r2SCAN+U gives PbV2O7 (R-3) a density of 3.97 g/cm^3 and an energy above the convex hull of competing phases of 30 meV per atom.
DFT (r2SCAN) predicts that Cu3Au-type Ir3Pa has a density of 20.00 g/cm^3, an energy above the convex hull of competing phases of -222 meV per atom, an E_coh of 7.83 eV atom⁻¹ and a N(EF) of 0.42 per eV per atom.